Calculated properties

RPBE on rescaled r2SCAN geometries predicts that the Ti_Mo-B_i pair in molybdenum (Mo) [Im-3m, no. 229] (108-atom host supercell) (remark: not checked against measurements; the interaction reaches far, so further shells and periodic images may matter; only an order of magnitude, with no vibrational entropy) has an equilibrium log₁₀[c$_{pair}$/(c$_1$ c$_2$)] in dilute solution at 100 °C (c$_1$ and c$_2$ for unpaired atoms, all concentrations per host atom) of 1.9 and an equilibrium log₁₀[c$_{pair}$/(c$_1$ c$_2$)] in dilute solution at 400 °C (c$_1$ and c$_2$ for unpaired atoms, all concentrations per host atom) of 1.6.